Calculated properties

## PrRh6Ge4 (#187)
r2SCAN results
mean interband contribution to Im ε between 800 and 2500 nm: 34.8
average 700–1350 nm optical absorption per particle volume for a small spherical nanoparticle in water: 4.3 μm² per μm³
average 400–700 nm optical absorption per particle volume for a small spherical nanoparticle in water: 13.6 μm² per μm³

## Ca3Ni2Sn7 (#65)
r2SCAN+rVV10 results
volume: 23.8 Å3/atom

## BiAsTe3 (#11)
HSE06 with spin-orbit coupling results
signed inversion gap at the HSE06 level (positive if normal, negative if inverted): 0.67 eV
bandgap calculated using HSE06 with SOC: 0.35 eV
topologically nontrivial band gap calculated with HSE06: 0.00 eV

## Pt2InGa (P21/m)
r2SCAN results
volume: 18.3 Å3/atom